Relaxed structures from a DFT study of C on As's site at the Ga core of the Frank partial of vacancy type in GaAs (F-43m)

They can include metastable forms and reference structures, such as a clean host or a free molecule. Learned potentials proposed many of the starting structures, and made any amorphous part.

The defect in the dipole's cell (As307CGa308, charge -1), relaxed in r2SCAN:
616
Lattice="21.3215 -21.2769 -1.8854 20.0624 21.2769 1.9412 0 0 16.0337" pbc="T T T"
As 24.09 -2.097 -0.059
As 23.966 -11.859 0.047
Ga 26.278 -11.004 0.018
As 26.271 -8.542 0.008
Ga 28.529 -7.603 0.003
As 33.064 -7.449 0.03
Ga 7.867 -6.64 0.043
As 21.719 -5.294 0.041
As 28.498 -5.2 0.013
Ga 24.028 -4.523 0.026
As 7.918 -4.169 0.032
Ga 30.533 -3.87 0.015
As 35.277 -3.738 0.049
Ga 10.282 -3.614 -0.032
Ga 3.353 -2.954 0.03
Ga 29.464 -1.707 0
Ga 19.623 -1.183 0.031
Ga 26.35 -1.229 0.012
As 3.497 -0.468 0.042
As 37.706 -0.356 0.048
As 19.101 -18.341 0.09
Ga 21.488 -17.573 0.093
As 21.58 -15.109 0.071
Ga 23.937 -14.323 0.058
Ga 16.941 -14.099 0.076
As 17.001 -11.634 0.069
Ga 19.346 -10.94 0.064
Ga 12.43 -10.403 0.076
As 19.382 -8.492 0.061
As 12.449 -7.947 0.088
Ga 21.703 -7.733 0.05
Ga 14.819 -7.387 0.058
Ga 35.271 -6.264 0.051
As 14.856 -4.955 0.061
Ga 17.204 -4.325 0.063
Ga 37.634 -2.854 0.055
As 17.29 -1.909 0.076
Ga 12.716 -0.596 0.098
Ga 14.968 2.113 0.216
As 12.611 1.736 0.874
Ga 9.474 7.576 1.786
As 7.357 6.196 1.938
As 14.095 7.654 1.926
As 9.531 10.034 1.876
Ga 11.684 11.34 1.912
Ga 27.455 -14.269 2.031
As 27.465 -11.764 2.032
Ga 29.683 -10.61 2.013
As 29.753 -8.149 2.027
Ga 25.148 -7.75 2.036
Ga 31.883 -6.768 2.034
As 25.145 -5.304 2.039
Ga 27.406 -4.386 2.025
As 31.869 -4.255 2.029
As 4.507 -3.834 2.032
Ga 6.897 -3.164 2.034
Ga 34.045 -2.937 2.044
As 27.717 -1.954 2.036
Ga 23.014 -1.26 1.999
As 7.176 -0.648 2.023
As 34.056 -0.309 2.038
Ga 4.814 0.323 2.021
Ga 31.853 0.98 2.023
As 22.996 1.166 2.038
Ga 25.299 1.946 2.028
As 4.968 2.826 2.01
As 32.148 3.466 2.017
Ga 7.376 3.617 2.017
Ga 34.532 4.026 2.022
As 25.302 4.355 2.02
As 18.547 4.513 2.041
Ga 27.647 4.918 2.012
Ga 20.842 5.273 2.014
As 34.647 6.515 2.012
As 27.725 7.354 2.001
As 20.853 7.72 1.988
Ga 30.102 7.859 2.006
Ga 23.163 8.471 1.994
Ga 16.343 8.578 1.963
As 30.125 10.319 1.998
As 23.189 10.917 1.981
As 16.309 11.021 1.951
Ga 25.528 11.6 1.986
Ga 18.616 11.858 1.966
As 25.564 14.05 1.977
As 18.638 14.316 1.956
Ga 20.977 15.102 1.966
As 21.044 17.564 1.959
As 22.677 -18.402 2.102
Ga 17.93 -17.49 2.093
As 25.115 -15.136 2.066
As 18.059 -15.011 2.08
Ga 20.42 -14.271 2.077
As 20.478 -11.809 2.068
As 13.546 -11.337 2.07
Ga 22.813 -11.032 2.056
Ga 15.898 -10.715 2.073
As 22.84 -8.577 2.052
As 15.925 -8.265 2.074
As 8.962 -7.566 2.054
Ga 18.273 -7.619 2.066
Ga 11.312 -6.961 2.063
As 18.303 -5.184 2.07
As 11.331 -4.476 2.069
Ga 20.621 -4.456 2.051
Ga 13.742 -4.113 2.067
As 20.705 -2.021 2.054
As 13.733 -1.718 2.074
Ga 16.119 -1.081 2.072
Ga 38.946 0.455 2.051
As 16.271 1.312 2.091
Ga 18.542 2.081 2.057
Ga 14.002 5.26 2.129
As 11.575 4.748 2.536
As 12.757 1.499 3.388
As 10.85 6.887 3.662
Ga 12.898 8.282 3.907
As 12.888 10.716 3.925
As 15.146 14.247 3.944
As 17.5 17.596 3.949
As 19.966 20.878 3.949
Ga 26.272 -11.023 4.045
As 26.277 -8.566 4.047
As 12.451 -7.936 4.045
Ga 28.511 -7.574 4.028
As 33.062 -7.452 4.043
As 28.497 -5.179 4.039
Ga 24.015 -4.538 4.05
Ga 30.547 -3.865 4.042
As 35.271 -3.737 4.049
Ga 3.354 -2.957 4.028
Ga 29.517 -1.697 4.018
Ga 26.351 -1.229 4.047
As 3.502 -0.472 4
Ga 1.161 0.401 3.995
As 30.525 0.493 4.039
Ga 35.348 0.512 4.036
As 26.394 1.151 4.048
Ga 15.058 2.105 4.029
As 8.557 2.622 4.046
As 35.611 3.045 4.031
Ga 3.747 3.662 3.995
As 28.733 4.113 4.04
As 21.923 4.436 4.037
Ga 31.119 4.47 4.036
Ga 24.226 5.184 4.042
Ga 17.445 5.336 4.046
As 31.209 6.931 4.016
Ga 33.571 7.479 4.019
As 24.274 7.616 4
As 17.445 7.77 3.987
Ga 26.613 8.271 3.984
Ga 19.746 8.565 3.998
As 26.643 10.707 3.985
As 19.754 11.019 3.975
Ga 29.017 11.249 3.999
Ga 15.131 11.769 3.953
Ga 22.077 11.79 3.983
As 22.121 14.249 3.972
Ga 24.475 14.967 3.983
Ga 17.465 15.126 3.956
Ga 19.869 18.4 3.958
As 19.102 -18.343 4.102
Ga 21.489 -17.578 4.107
As 21.578 -15.114 4.085
Ga 23.933 -14.331 4.075
Ga 16.939 -14.106 4.082
As 23.958 -11.867 4.064
As 16.999 -11.641 4.075
Ga 19.345 -10.945 4.073
Ga 12.437 -10.391 4.06
As 19.381 -8.497 4.07
Ga 21.705 -7.749 4.06
Ga 14.816 -7.368 4.085
Ga 7.861 -6.636 4.059
Ga 35.269 -6.264 4.057
As 21.713 -5.307 4.062
As 14.847 -4.932 4.095
Ga 17.201 -4.326 4.077
As 7.905 -4.161 4.063
Ga 37.63 -2.853 4.062
As 24.092 -2.107 4.054
As 17.267 -1.907 4.069
Ga 19.586 -1.174 4.057
Ga 12.732 -0.788 4.136
As 37.702 -0.355 4.053
Ga 8.255 0.117 4.147
As 19.573 1.256 4.092
Ga 21.875 2 4.051
As 15.18 4.5 4.088
Ga 10.274 -3.638 4.176
Ga 11.035 3.094 4.251
As 10.366 -1.219 4.814
Ga 28.607 1.824 4.804
Ga 9.557 7.34 5.786
As 9.592 9.888 5.833
As 7.342 6.166 5.901
As 13.997 7.523 5.938
Ga 11.68 11.324 5.925
As 27.48 -11.78 6.044
Ga 29.712 -10.653 5.96
As 29.766 -8.177 6.009
Ga 31.881 -6.765 6.045
Ga 27.405 -4.377 6.049
As 4.471 -3.848 6.041
As 27.736 -1.949 6.042
Ga 4.669 0.345 6.029
Ga 31.915 0.857 6.045
Ga 25.227 1.906 6.049
As 4.951 2.829 5.999
As 32.146 3.402 6.032
Ga 7.375 3.614 6.017
Ga 34.518 4.016 6.035
As 25.343 4.337 6.03
Ga 27.67 5.058 6.022
As 34.645 6.506 6.026
As 27.71 7.456 6.01
As 20.866 7.712 6.003
Ga 30.106 7.88 6.014
Ga 16.255 8.51 5.98
Ga 23.173 8.472 6.005
As 30.133 10.335 6.007
As 23.19 10.916 5.99
As 16.285 10.974 5.961
Ga 25.534 11.581 5.996
Ga 18.595 11.835 5.973
As 25.564 14.037 5.99
As 18.628 14.3 5.962
Ga 20.969 15.094 5.971
As 21.043 17.558 5.962
As 22.689 -18.401 6.115
Ga 17.928 -17.489 6.102
As 25.134 -15.137 6.077
As 18.055 -15.009 6.09
Ga 20.415 -14.271 6.087
Ga 27.489 -14.29 6.051
As 20.475 -11.808 6.078
As 13.536 -11.316 6.078
Ga 22.809 -11.03 6.069
Ga 15.896 -10.728 6.08
As 22.838 -8.575 6.068
As 15.926 -8.284 6.077
Ga 25.146 -7.746 6.057
As 8.975 -7.574 6.061
Ga 18.271 -7.624 6.077
Ga 11.361 -7.09 6.077
As 25.145 -5.3 6.059
As 18.299 -5.191 6.08
As 11.416 -4.661 6.083
Ga 20.616 -4.462 6.076
As 31.868 -4.25 6.059
Ga 13.754 -4.011 6.102
Ga 6.839 -3.164 6.064
Ga 34.06 -2.953 6.058
As 20.679 -2.029 6.077
As 13.878 -1.568 6.148
Ga 22.993 -1.271 6.108
Ga 16.236 -1.038 6.1
As 6.929 -0.632 6.082
As 34.117 -0.34 6.051
Ga 38.954 0.452 6.059
As 22.951 1.155 6.06
As 16.072 1.364 6.138
Ga 18.409 2.097 6.087
As 18.519 4.524 6.073
Ga 13.905 5.073 6.074
Ga 20.825 5.263 6.054
As 12.112 3.433 6.387
As 10.392 -1.183 7.34
Ga 28.604 1.825 7.278
As 10.704 6.87 7.841
Ga 12.832 8.205 7.934
As 12.872 10.668 7.933
Ga 28.529 -7.601 8.03
As 7.919 -4.168 8.048
Ga 10.283 -3.614 7.984
Ga 3.354 -2.953 8.046
Ga 8.34 0.213 7.962
Ga 1.159 0.402 8.035
As 30.511 0.48 8.043
As 26.395 1.156 8.048
As 8.586 2.832 8.044
As 35.611 3.041 8.04
Ga 3.767 3.662 8.005
As 28.732 4.122 8.01
Ga 31.12 4.474 8.02
Ga 24.228 5.176 8.022
As 31.208 6.934 8.018
Ga 33.567 7.493 8.024
As 24.27 7.61 8.015
As 17.452 7.773 7.981
Ga 26.609 8.265 8.033
Ga 19.747 8.573 7.991
As 26.639 10.701 8.012
As 19.752 11.023 7.979
Ga 29.011 11.245 8.01
Ga 15.111 11.755 7.956
Ga 22.075 11.789 7.989
As 15.14 14.241 7.95
As 22.112 14.245 7.98
Ga 24.461 14.958 7.987
Ga 17.462 15.123 7.962
As 17.502 17.597 7.954
Ga 19.876 18.402 7.964
As 19.991 20.882 7.956
As 19.102 -18.341 8.108
Ga 21.489 -17.573 8.111
As 21.581 -15.109 8.09
Ga 23.937 -14.323 8.078
Ga 16.94 -14.1 8.094
As 23.966 -11.859 8.07
As 17 -11.635 8.088
Ga 26.279 -11.003 8.056
Ga 19.346 -10.94 8.083
Ga 12.429 -10.405 8.095
As 19.382 -8.492 8.081
As 26.272 -8.541 8.075
As 12.449 -7.948 8.107
Ga 21.703 -7.733 8.073
Ga 14.819 -7.388 8.078
As 33.064 -7.448 8.051
Ga 7.867 -6.639 8.06
Ga 35.271 -6.264 8.068
As 21.719 -5.294 8.083
As 28.498 -5.198 8.05
As 14.855 -4.956 8.079
Ga 24.029 -4.521 8.075
Ga 17.204 -4.326 8.088
Ga 30.532 -3.868 8.073
As 35.277 -3.738 8.067
Ga 37.635 -2.854 8.072
As 17.289 -1.909 8.121
Ga 29.463 -1.705 8.092
Ga 19.622 -1.182 8.12
Ga 26.352 -1.227 8.051
Ga 12.716 -0.596 8.113
As 3.498 -0.467 8.058
As 37.705 -0.357 8.066
Ga 35.35 0.508 8.064
As 19.583 1.247 8.064
Ga 21.896 1.956 8.098
As 21.935 4.406 8.056
As 15.118 4.518 8.117
Ga 17.396 5.341 8.081
As 24.092 -2.094 8.158
Ga 14.968 2.113 8.236
Ga 10.733 4.365 8.158
As 12.61 1.736 8.887
Ga 9.474 7.577 9.803
As 14.095 7.656 9.939
As 9.531 10.035 9.893
Ga 11.684 11.34 9.929
Ga 29.687 -10.611 10.033
As 29.758 -8.151 10.049
As 4.507 -3.833 10.049
Ga 6.897 -3.163 10.05
As 7.176 -0.647 10.039
Ga 4.815 0.324 10.037
As 4.968 2.826 10.027
As 32.146 3.462 10.038
Ga 7.376 3.618 10.034
Ga 34.53 4.025 10.041
As 25.299 4.342 10.044
Ga 27.64 4.914 10.037
Ga 20.835 5.288 10.043
As 7.357 6.196 9.956
As 34.646 6.513 10.03
As 27.722 7.35 10.022
As 20.849 7.731 10.008
Ga 30.098 7.856 10.025
Ga 23.161 8.475 10.013
Ga 16.342 8.58 9.979
As 30.123 10.316 10.016
As 23.189 10.92 9.998
As 16.309 11.022 9.965
Ga 25.528 11.602 10.005
Ga 18.615 11.86 9.98
As 25.564 14.052 9.994
As 18.638 14.318 9.971
Ga 20.977 15.103 9.982
As 21.045 17.564 9.975
As 22.678 -18.402 10.119
Ga 17.931 -17.488 10.111
As 25.116 -15.137 10.084
As 18.061 -15.008 10.098
Ga 20.421 -14.266 10.095
Ga 27.457 -14.273 10.052
As 20.481 -11.802 10.086
As 27.47 -11.77 10.059
As 13.542 -11.344 10.088
Ga 22.815 -11.021 10.077
Ga 15.895 -10.717 10.091
As 22.842 -8.564 10.075
As 15.925 -8.267 10.093
Ga 25.131 -7.689 10.088
As 8.96 -7.567 10.071
Ga 18.274 -7.616 10.088
Ga 11.31 -6.962 10.081
Ga 31.888 -6.771 10.06
As 18.301 -5.184 10.091
As 25.109 -5.23 10.125
As 11.328 -4.478 10.086
Ga 20.614 -4.442 10.1
Ga 27.385 -4.375 10.052
As 31.878 -4.264 10.067
Ga 13.739 -4.114 10.084
Ga 34.046 -2.94 10.064
As 20.771 -2.016 10.114
As 27.614 -1.94 10.131
As 13.719 -1.719 10.093
Ga 16.101 -1.08 10.099
As 34.054 -0.311 10.058
Ga 38.947 0.454 10.068
Ga 31.848 0.978 10.051
As 23.01 1.079 10.104
As 16.267 1.313 10.111
Ga 25.283 1.931 10.079
Ga 18.538 2.083 10.088
As 18.544 4.515 10.062
Ga 14 5.261 10.143
Ga 23.153 -1.388 10.396
As 11.574 4.749 10.551
As 12.752 1.5 11.403
As 10.85 6.887 11.678
Ga 12.899 8.281 11.922
As 12.891 10.714 11.94
Ga 28.51 -7.565 12.045
Ga 3.354 -2.957 12.045
Ga 29.418 -1.695 12.032
As 3.502 -0.472 12.017
Ga 1.161 0.4 12.013
Ga 15.051 2.108 12.046
As 35.612 3.044 12.048
Ga 3.748 3.661 12.013
As 31.196 6.914 12.034
Ga 33.561 7.47 12.036
As 24.272 7.617 12.017
As 17.442 7.775 12.003
Ga 26.611 8.271 12.003
Ga 19.74 8.576 12.014
As 26.642 10.706 12.003
As 19.751 11.027 11.991
Ga 29.016 11.248 12.016
Ga 15.132 11.769 11.969
Ga 22.076 11.793 11.999
As 15.148 14.247 11.96
As 22.121 14.252 11.989
Ga 24.474 14.969 11.999
Ga 17.466 15.126 11.973
As 17.502 17.596 11.965
Ga 19.87 18.4 11.974
As 19.967 20.878 11.965
As 19.103 -18.342 12.118
Ga 21.49 -17.577 12.123
As 21.579 -15.112 12.102
Ga 23.934 -14.329 12.091
Ga 16.943 -14.097 12.098
As 23.96 -11.864 12.08
As 17.01 -11.629 12.092
Ga 26.27 -11.015 12.062
Ga 19.358 -10.921 12.089
Ga 12.434 -10.394 12.076
As 26.277 -8.556 12.064
As 19.409 -8.466 12.087
As 12.448 -7.939 12.061
Ga 21.736 -7.683 12.077
As 33.071 -7.463 12.06
Ga 14.814 -7.37 12.101
Ga 7.86 -6.636 12.075
Ga 35.273 -6.266 12.074
As 21.789 -5.231 12.079
As 28.5 -5.176 12.055
As 14.841 -4.934 12.111
Ga 17.194 -4.325 12.094
As 7.903 -4.161 12.08
Ga 24.015 -4.124 12.068
Ga 30.532 -3.826 12.059
As 35.277 -3.739 12.066
Ga 37.634 -2.853 12.08
C 24.067 -2.1 12.072
As 17.257 -1.907 12.085
Ga 25.93 -1.356 12.073
Ga 19.579 -1.189 12.074
As 37.704 -0.355 12.07
As 30.519 0.464 12.056
Ga 35.349 0.51 12.054
As 26.35 1.036 12.067
As 19.581 1.25 12.109
Ga 21.891 2.002 12.068
As 8.556 2.62 12.062
As 28.708 4.06 12.053
As 21.919 4.439 12.054
Ga 31.096 4.449 12.054
As 15.175 4.503 12.104
Ga 24.221 5.185 12.057
Ga 17.439 5.341 12.063
Ga 10.272 -3.639 12.193
Ga 12.72 -0.786 12.152
Ga 8.252 0.116 12.165
Ga 11.033 3.094 12.266
As 10.359 -1.219 12.833
Ga 28.57 1.753 12.804
Ga 23.136 -1.397 13.744
Ga 9.559 7.336 13.803
As 9.597 9.884 13.849
As 7.346 6.159 13.918
Ga 11.686 11.317 13.943
Ga 29.716 -10.655 13.974
As 29.77 -8.18 14.02
Ga 25.129 -7.685 14.038
As 25.109 -5.227 14.007
As 20.749 -2.024 14.049
As 27.636 -1.937 13.982
Ga 4.667 0.344 14.047
As 22.962 1.067 14.029
Ga 25.206 1.897 14.035
As 4.951 2.828 14.016
As 32.146 3.398 14.044
Ga 7.376 3.609 14.034
Ga 34.517 4.018 14.049
As 25.338 4.328 14.04
Ga 27.665 5.041 14.028
As 34.647 6.509 14.042
As 27.708 7.442 14.023
As 13.996 7.524 13.956
As 20.861 7.723 14.016
Ga 30.101 7.875 14.03
Ga 16.254 8.511 13.998
Ga 23.171 8.475 14.019
As 30.13 10.33 14.023
As 23.19 10.919 14.006
As 16.284 10.975 13.979
Ga 25.533 11.582 14.013
Ga 18.594 11.837 13.992
As 25.563 14.038 14.006
As 18.628 14.302 13.98
Ga 20.97 15.094 13.989
As 21.043 17.559 13.979
As 22.689 -18.401 14.131
Ga 17.929 -17.487 14.118
As 25.134 -15.138 14.092
As 18.057 -15.006 14.106
Ga 20.417 -14.265 14.102
Ga 27.491 -14.294 14.064
As 20.478 -11.801 14.093
As 27.485 -11.786 14.052
As 13.537 -11.317 14.093
Ga 22.811 -11.019 14.081
Ga 15.897 -10.726 14.095
As 22.84 -8.562 14.078
As 15.929 -8.283 14.092
As 8.973 -7.575 14.077
Ga 18.274 -7.62 14.089
Ga 11.359 -7.091 14.093
Ga 31.885 -6.769 14.053
As 18.298 -5.19 14.093
As 11.413 -4.663 14.101
Ga 20.611 -4.447 14.06
Ga 27.385 -4.369 14.056
As 31.877 -4.258 14.053
Ga 13.75 -4.011 14.118
As 4.47 -3.848 14.058
Ga 6.838 -3.164 14.081
Ga 34.061 -2.956 14.072
Ga 16.22 -1.037 14.105
As 6.926 -0.633 14.1
As 34.116 -0.341 14.066
Ga 38.955 0.453 14.075
Ga 31.91 0.854 14.053
Ga 18.405 2.098 14.087
As 18.515 4.527 14.086
Ga 13.903 5.074 14.091
Ga 20.818 5.277 14.058
As 13.866 -1.567 14.161
As 16.067 1.367 14.151
As 12.111 3.433 14.403
Ga 28.597 1.816 15.279
As 10.389 -1.183 15.36
As 10.705 6.867 15.86
Ga 8.338 0.212 15.98
As 30.509 0.479 16.049
As 26.386 1.153 16.043
Ga 21.894 1.955 16.033
Ga 3.767 3.661 16.022
As 28.732 4.113 16.018
As 21.935 4.406 16.042
Ga 31.118 4.471 16.03
Ga 24.227 5.177 16.026
As 31.208 6.932 16.033
Ga 33.567 7.493 16.04
As 24.27 7.61 16.027
As 17.451 7.773 15.999
Ga 12.834 8.203 15.954
Ga 26.61 8.261 16.044
Ga 19.747 8.573 16.009
As 12.874 10.665 15.953
As 26.639 10.698 16.026
As 19.752 11.023 15.998
Ga 29.01 11.244 16.026
Ga 15.112 11.754 15.975
Ga 22.075 11.788 16.007
As 15.142 14.24 15.969
As 22.112 14.245 15.997
Ga 24.461 14.958 16.004
Ga 17.463 15.123 15.981
As 17.503 17.597 15.973
Ga 19.876 18.402 15.982
As 19.992 20.881 15.973
Ga 1.159 0.402 16.052
Ga 35.351 0.509 16.076
As 19.582 1.248 16.062
As 8.586 2.829 16.062
As 35.612 3.043 16.054
As 15.117 4.518 16.135
Ga 17.396 5.341 16.095
Ga 10.734 4.361 16.177
